First-principles data

With PET-OMAD-S (machine-learned potential), we obtain for WMoAl2 in Cmmm an average volume per atom of 15.1 A^3/atom.
Calculations on ZnMn4S2Te3 in R3m with HSE yield a computed bandgap energy of 1.04 eV.